Simulation summary

We ran r²SCAN on an In atom (neighbours O at 2.11, 2.18, 2.20, 2.21, 2.33 and 2.49 Å; nearest metal Ga at 3.11 Å; 4.25 Å from the defect) at an O vacancy holding one H (charge 0; as H on metal; the missing O was bonded to 2 In and 1 Ga; nearest metals Ga at 1.9 Å, In at 2.3 Å, Zn at 2.7 Å, In at 2.7 Å and In at 3.6 Å) in amorphous InGaZnO$_{4}$ cooled from the melt at 270 K/ps (remark: not checked against measurements; a learned potential made the glass; it may ionize in a larger cell; this method's Ga and In couplings were 30 to 70% too small in two measured radicals; the isotropic part lacks core polarization; this form is never the stable one in HSE06) and found that its ¹¹⁵In Fermi contact hyperfine coupling is 216 MHz, its principal ¹¹⁵In hyperfine coupling constant of least magnitude is 213 MHz, its ¹¹⁵In hyperfine interaction along the principal axis of second-strongest coupling is 213 MHz and its largest-magnitude principal value of the ¹¹⁵In hyperfine tensor is 221 MHz.